Simulation summary

PBE run on MnPdNi₂ (Pmmm) finished: D(E) averaged from about 0.4 eV below to about 0.4 eV above E_F = 1.101 states/eV per atom, max. atomic spin moment m_s = 3.019 μ_B
PBE run on Cd6Zn2S3Se5 (R3m) (remark: doubtful) finished: D(E) averaged from about 0.4 eV below to about 0.4 eV above E_F = 0.151 states/eV per atom
MACE-MPA-0 (machine-learned potential) run on LuAl₃O₆ (R3) (remark: without LO-TO splitting) finished: highest-frequency Γ mode without LO–TO splitting = 713 cm-1
PBEsol run on barium titanate (BaTiO₃) (Amm2) finished: structural energy difference relative to the P4mm form = -1.03 meV per atom